{"compound": "TaTi2C", "space_group": "Cmmm", "system": "on the lattice of HfTi2C", "method": "WC", "density of states within about 0.2 eV of the Fermi level [states/eV per atom]": 0.749, "mean Fermi velocity [10⁵ m/s]": 2.555}
{"compound": "Nb5Te2", "space_group": "I4/mmm", "method": "mBEEF", "density of states within about 0.2 eV of the Fermi level [states/eV per atom]": 0.832}
{"compound": "AlNiHf", "space_group": "P-62m", "system": "-2.4% uniaxial deformation along [1-100]", "method": "r2SCAN meta-GGA", "density of states within about 0.2 eV of the Fermi level [states/eV per atom]": 0.425, "uniaxial stress, positive in tension [GPa]": -1.744}
{"compound": "SnTe2", "space_group": "R-3m", "system": "at 2 GPa", "method": "rev-vdW-DF2", "density of states within about 0.2 eV of the Fermi level [states/eV per atom]": 0.590}
{"compound": "AuPtCu7", "space_group": "Imm2", "system": "ε_biax = +1.6% in the (100) plane", "method": "DFT (PBEsol)", "density of states within about 0.2 eV of the Fermi level [states/eV per atom]": 0.338, "energy relative to the unstrained cell [meV/atom]": 4.702, "mean in-plane stress, positive in tension [GPa]": 3.999}
{"compound": "Li2Au2La", "space_group": "I4/mmm", "system": "(001) biaxial strain, ε∥ = +1.6%, ε⊥ = 0", "method": "WC", "density of states within about 0.2 eV of the Fermi level [states/eV per atom]": 0.497}
{"compound": "monoclinic BiBaO3", "space_group": "C2/m", "system": "-1.5% uniaxial deformation along [001]", "method": "DFT (PBEsol)", "density of states within about 0.2 eV of the Fermi level [states/eV per atom]": 0.058, "energy relative to the unstrained cell [meV/atom]": 1.737, "uniaxial stress, positive in tension [GPa]": -2.249}
{"compound": "Al4Nb2Lu", "space_group": "I4/mmm", "method": "r2SCAN meta-GGA", "density of states within about 0.2 eV of the Fermi level [states/eV per atom]": 0.425}
{"compound": "SnBeLi2", "space_group": "F-43m", "method": "DFT-LDA", "density of states within about 0.2 eV of the Fermi level [states/eV per atom]": 0.027}
{"compound": "Sc5C", "space_group": "R-3m", "system": "+3% shear strain between [11-20] and [1-100]", "method": "DFT (PBEsol)", "density of states within about 0.2 eV of the Fermi level [states/eV per atom]": 1.362, "energy relative to the unstrained cell [meV/atom]": 2.478, "shear stress [GPa]": 1.272}
{"compound": "PbO2", "space_group": "C2/m", "method": "PBEsol+D3", "density of states within about 0.2 eV of the Fermi level [states/eV per atom]": 0.136}
{"compound": "In4SSe3Te2", "space_group": "R3m", "method": "vdW-DF-cx", "density of states within about 0.2 eV of the Fermi level [states/eV per atom]": 0.210}